{"formula": "CdHgMgS₃", "sg": "P3m1, no. 156", "xc": "WC", "calculated band gap [eV]": 0.67}
{"formula": "K₃NaAg₂SbBi", "sg": "P1, no. 1", "xc": "DFT-HSE06", "energy relative to the Pm order with 48% unlike pairs [meV/atom]": 0.452}